First-principles data

Within GGA-PBEsol, a thin (001)-oriented layer of La2Au4Ag3 (about 7 Å thick (on the ordered crystal's own axes), with Zn for the outermost Au) is found to have a calculated band gap of 0.0 eV.

Within MACE-MPA-0 (machine-learned potential), Mg2Ir2Si (P4/mbm, #127) is found to have a bulk modulus of 134 GPa.

Ag4Cu (I4/m, #87) was studied in HSE06 hybrid DFT (remark: doubtful: it includes the strain energy of another functional's geometry), where its formation energy equals 0.1 eV per atom.

Oxygen incorporated on the chlorine sublattice (OCl) (site 2 of 3) in MoSCl3 (P-1, #2) (1 in 24) was studied in DFT-LDA (remark: doubtful: it includes the strain energy of another functional's geometry), where its substitution energy equals -0.9 eV.

RhPt2Zn(100) surface (I4/mmm, #139) (5.8 Å film) was studied in PET-OMat-S (machine-learned potential), where its surface energy equals 1.8 J/m².

Within GGA-PBEsol, iron incorporated on the nickel sublattice (FeNi) in RhCo3Ni2Al6 (Fmmm, #69) (1 in 4) is found to have a density of states within about 0.4 eV of the Fermi level of 0.476 states/eV per atom, a net spin moment of the cell of 0.000 μB and a largest spin moment on one atom of 0.000 μB.

Within PET-OMat-S (machine-learned potential), a neutral tin vacancy defect (VSn) (next to 3 Ge and 1 Sn) in Sn2SiGe3 (P1, #1) (24-atom cell, from the pure elements) is found to have a formation energy of 1.9 eV.

PdPtGe (P63mc) was studied in r2SCAN+SOC (remark: doubtful: it includes the strain energy of another functional's geometry), where its formation energy equals -0.5 eV per atom.